First-principles data

Compound, Symmetry, Theory, G-modulus [GPa], Young's modulus E [GPa]
rocksalt PaAs, -, r2SCAN, 64, 163
Ag₂HfTe₃, "C2/m, No. 12", r2SCAN+rVV10, 19, 50
sanmartinite (ZnWO₄), -, r2SCAN+U+rVV10, 61, 165
Fe₃Se₄S₂, "Pm, No. 6", r2SCAN, 108, 255